{"formula": "SrCaPtCuAl4", "sg": "P1", "xc": "r²SCAN", "volume [Å³/atom]": 20.9}
{"formula": "TiRhCoPb", "sg": "#216", "xc": "HSE06", "remark": "not the ground state", "volume [Å³/atom]": 15.7}
{"formula": "Sc3Ag2In", "sg": "P4/mmm", "case": "on the lattice of Sc3Zn2In", "xc": "r²SCAN", "density of states within about 0.2 eV of the Fermi level [states/eV per atom]": 0.725}
{"formula": "Nb2V3N5", "sg": "#187", "xc": "SevenNet-l3i5 (machine-learned potential)", "formation energy [eV/atom]": -0.90}
{"formula": "FeMnPt3Ni", "sg": "P4mm", "xc": "PBEsol", "remark": "not the ground state", "volume [Å³/atom]": 13.4}
{"formula": "Pb2HfSe4", "sg": "#139", "xc": "HSE06", "computed band gap [eV]": 0.87}
{"formula": "PuOs2Sn2", "sg": "#139", "xc": "PBEsol", "lowest optical phonon at the zone centre (negative if imaginary) [cm⁻¹]": -57.37}
{"formula": "MnCo4Pd4", "sg": "#139", "case": "keeping the MnCo4Ni4 lattice", "xc": "PBEsol", "elastic constant C13 [GPa]": 374.1, "elastic constant C33 [GPa]": 508.3, "elastic constant C44 [GPa]": 221.9, "largest spin moment on one atom [μB]": 2.666, "Poisson's ratio (Hill average)": 0.349, "longitudinal speed of sound in a polycrystal [km/s]": 6.931}
{"formula": "HfTiSn2Se8", "sg": "#2", "xc": "r2SCAN+D3(BJ)", "formation energy [eV/atom]": -0.87}
{"formula": "Rh3Ni4", "sg": "#12", "xc": "PBEsol", "volume [Å³/atom]": 11.8}
{"formula": "PdGa2F8", "sg": "#12", "case": "pressure: 1 GPa", "xc": "rev-vdW-DF2", "volume [Å³/atom]": 11.8}
{"formula": "UIr2", "sg": "#227", "xc": "PET-OMat-S (machine-learned potential)", "formation energy [eV/atom]": -0.60}
{"formula": "SrIn6Zn4", "sg": "P-6m2", "xc": "PBEsol", "bulk modulus [GPa]": 49}
{"formula": "Al4InP2Sb3", "sg": "#44", "xc": "r²SCAN", "volume [Å³/atom]": 26.6}
{"formula": "BaGe4O9", "sg": "P321", "xc": "HSE03", "computed smallest direct gap [eV]": 4.937}
{"formula": "Be2STe", "sg": "#122", "xc": "r²SCAN", "hole mass (harmonic mean over directions) [m_e]": 0.552, "shear modulus (Hill average) [GPa]": 54.36, "Young's modulus (Hill average) [GPa]": 131.3, "elastic constant C11 [GPa]": 127.5, "elastic constant C12 [GPa]": 47.61}
{"formula": "ZrCuAl", "sg": "#74", "case": "+3% strain along [010], no Poisson relaxation", "xc": "PBEsol", "density of states within about 0.2 eV of the Fermi level [states/eV per atom]": 1.154, "energy relative to the unstrained cell [meV/atom]": 9.991, "uniaxial stress, positive in tension [GPa]": 6.500}
{"formula": "FePt2Pd6", "sg": "#12", "case": "+4.5% shear deformation between [001] and [010]", "xc": "vdW-DF2", "net magnetic moment [μB/atom]": 0.54}
{"formula": "In3GaAl2Sb6", "sg": "#8", "case": "Cm atomic arrangement with 50% mixed pairs", "xc": "r²SCAN", "volume [Å³/atom]": 32.1}
{"formula": "caesium diuranate (Cs2U2O7)", "sg": "#12", "case": "+2.25% (001) biaxial strain, out-of-plane dimension fixed", "xc": "HSE06", "computed band gap [eV]": 3.54}
{"formula": "CaPb2S3", "sg": "#164", "xc": "HSE06", "bulk modulus [GPa]": 58}
{"formula": "Sr4CaS5", "sg": "#139", "xc": "LDA", "hole mass (harmonic mean over directions) [m_e]": 0.478}
{"formula": "ScHOSe", "sg": "#36", "xc": "r2SCAN+rVV10", "computed band gap [eV]": 2.47}
{"formula": "BaCu2Bi4", "sg": "#65", "case": "biaxial ε∥ = +1.6%, (010) plane", "xc": "TM", "density of states within about 0.2 eV of the Fermi level [states/eV per atom]": 0.514}